compound  symmetry  method  result
Cr(O2)F2  C2/m  r2SCAN+rVV10  electron mass (along c) 0.65 m_e; electron mass (along b) 3.0 m_e
Rb6Cl5  C2/m  r2SCAN+rVV10  electron mass (at 3° from a) 1.1 m_e; electron mass (at 3° from the normal to the ab plane) 1.9 m_e; electron mass (along b) 2.0 m_e
EuCoF6  P-1  r2SCAN+U  electron mass (at 2° from [1−1−1]) 26 m_e
BaLa2CoS5  I4/mcm  DFT-r2SCAN  electron mass (in the ab plane) 3.8 m_e; electron mass (along c) 2.4 m_e
BiP4O12  C2/c  DFT-r2SCAN  electron mass (at 9° from c) 9.5 m_e; electron mass (along b) 36 m_e; electron mass (at 9° from the normal to the bc plane) 37 m_e
Li4NiSbO6  C2  r2SCAN+U  electron mass (along b) 3.8 m_e; electron mass (at 15° from the normal to the ab plane) 7.1 m_e; electron mass (at 15° from a) 37 m_e
V3O7  P21  r2SCAN+U  electron mass (along b) 1.6 m_e; electron mass (at 12° from a) 1.9 m_e; electron mass (at 12° from the normal to the ab plane) 5.1 m_e
Ca5BiP2  I4/mcm  r2SCAN+rVV10  electron mass (in the ab plane) 0.42 m_e; electron mass (along c) 0.99 m_e
Cs8Au3Br4  C2/m  r2SCAN+rVV10  electron mass (along b) 0.40 m_e; electron mass (along a) 1.8 m_e
HgCrF6  P-1  r2SCAN+U  electron mass (at 9° from the normal to the bc plane) 13 m_e; electron mass (at 6° from [01−1]) 19 m_e
Rb8Br4Cl3  C2/m  r2SCAN+rVV10  electron mass (at 3° from the normal to the ab plane) 1.9 m_e; electron mass (across that direction) 0.70 m_e
Cs2Hg2NiBr8  C2/m  r2SCAN+U+rVV10  electron mass (along c) 16 m_e
SnSb3(PO4)4  Pm  DFT-r2SCAN  electron mass (along b) 3.3 m_e; electron mass (along a) 7.2 m_e
KPbFeOF6  P2_1/m  r2SCAN+U  electron mass (along b) 9.6 m_e
K2Hg2NiBr8  C2/m  r2SCAN+U+rVV10  electron mass (at 18° from c) 5.4 m_e; electron mass (at 18° from the normal to the bc plane) 14 m_e; electron mass (along b) 32 m_e
TlFe2AuCl8  P-1  r2SCAN+U+rVV10  electron mass (at 14° from a) 22 m_e; electron mass (at 21° from [1−1−1]) 34 m_e
Rb2Cu3Br8  P-1  r2SCAN+rVV10  electron mass (at 4° from a) 2.7 m_e; electron mass (at 15° from the normal to the ab plane) 38 m_e; electron mass (at 15° from b) 45 m_e
MoS2Cl3  P21/c  r2SCAN+U+rVV10  electron mass (at 5° from a) 1.2 m_e; electron mass (at 5° from the normal to the ab plane) 4.3 m_e; electron mass (along b) 5.2 m_e
Li2IrO3  C2/c  DFT-r2SCAN  electron mass (along b) 5.9 m_e; electron mass (at 15° from c) 18 m_e
Ba2YbTaO6  R-3  DFT-r2SCAN  electron mass (in the ab plane) 14 m_e; electron mass (along c) 11 m_e